Computed values

MoOsIr (space group Ama2)
functional: r²SCAN
bulk modulus B0: 357 GPa

V2CoB2 (space group P4/mbm)
functional: r²SCAN
bulk modulus B0: 272 GPa

Lu2Se3 (space group Fddd)
functional: r²SCAN
bulk modulus B0: 48 GPa

TiBe4Al (space group F-43m)
functional: r²SCAN
bulk modulus B0: 122 GPa

Sc2MgIn (space group Fm-3m)
functional: r²SCAN
bulk modulus B0: 65 GPa

ScCoSi (space group Pnma)
functional: r²SCAN
bulk modulus B0: 147 GPa

Sc2CuSi2 (space group P4/mbm)
functional: r²SCAN
bulk modulus B0: 110 GPa

Cu2BrCl (space group P-4m2)
functional: r2SCAN+rVV10
bulk modulus B0: 57 GPa

NaSr2Zn2N3 (space group I4/mmm)
functional: r²SCAN
bulk modulus B0: 67 GPa

RbBiS2 (space group R-3m)
functional: r2SCAN+rVV10
bulk modulus B0: 44 GPa

AuCu3-type YIn3 (space group Pm-3m)
functional: r²SCAN
bulk modulus B0: 61 GPa

antiperovskite Ni3ZnN
functional: PBE
bulk modulus B0: 195 GPa

B7C10N3 (space group P-4m2)
functional: r²SCAN
bulk modulus B0: 366 GPa

EuPt5 (space group P6/mmm)
functional: r²SCAN
bulk modulus B0: 187 GPa

Ni2Te (space group P4/nmm)
functional: r2SCAN+rVV10
bulk modulus B0: 136 GPa

CrRuIrO6 (space group P42nm)
functional: r²SCAN
bulk modulus B0: 263 GPa